Simulation summary

ordered MgAs0.5P3.5 (No. 1) by r²SCAN -> formation energy -0.38 eV per atom
NiAu3 (No. 123), under biaxial strain of -3% in the (001) plane by r²SCAN -> perpendicular strain ε⊥ along the (001) normal 5.676 %
BiSb3S4Te2 (No. 8) by HSE06+D3(BJ) -> calculated band gap Eg 0.94 eV
CsKCd2As2 (No. 99) by r²SCAN -> formation energy -0.54 eV per atom
CdHfSb (No. 129) by PBEsol -> density of states within about 0.2 eV of the Fermi energy 0.404 states/eV per atom, Hill shear modulus 37.67 GPa, E_Hill 98.27 GPa, c11 110.8 GPa, c12 62.98 GPa, c13 61.72 GPa
PbSnSSe (No. 160), at 1.5 gigapascals by r²SCAN -> a-axis lattice constant 4.204 Å, lattice parameter c 41.21 Å, ρ 6.901 g cm⁻³, average nearest-neighbor distance 2.942 Å, shortest Pb nearest-neighbour distance 2.938 Å, d_max from Pb to its first coordination shell 3.024 Å
SrCaBi4O8 (No. 8), under biaxial strain of -1.2% in the (100) plane by r2SCAN+D4 -> E(ε) − E(0) 1.448 meV per atom, mean in-plane stress (negative in compression) -1.107 GPa
Ni2AgGa (I4/mmm) by PBEsol -> calculated band gap Eg 0.00 eV
Cu2CdSnS2Se2 (No. 5) by r²SCAN -> formation energy -0.50 eV per atom
Sr2PdZn (No. 160) by r²SCAN -> density of states within about 0.2 eV of the Fermi energy 0.574 states/eV per atom, free-carrier plasma energy averaged over all directions 4.066 eV, ωp (basal plane) 4.136 eV, Drude plasma energy ħω_p along the c axis 3.921 eV, ρ × λ (directional average) 19.25 10⁻¹⁶ Ω m², ab-plane ρ × λ 18.66 10⁻¹⁶ Ω m²
Mg3Sc3Au2 (P-62m) by HSE06 -> average volume per atom 21.6 A^3/atom
KBe2BO3F2 (R32), -2.25% biaxial strain in the (10-10) plane by r²SCAN (remark: without LO-TO splitting) -> highest phonon wavenumber at q = 0 (without LO–TO splitting) 1340 cm-1